Simulation summary

single Cu adatom on Cu(111) with a 3:1 Cu:Ta mixed surface layer by GGA-PBEsol (remark: not checked against measurements; the added element's arrangement is assumed) -> E_d (hopping, easiest direction) 0.322 eV, exchange-mechanism migration barrier of the adatom at the surface 0.449 eV